Calculated properties

kieserite-type MgH2SeO5
functional: DFT (PBEsol)
mean distance from the Se site to its 4 nearest neighbours: 1.653 Å

monoclinic Au3Al2GaSe6 (Cm)
functional: DFT (PBEsol)
mean distance from the Se site to its 4 nearest neighbours: 2.545 Å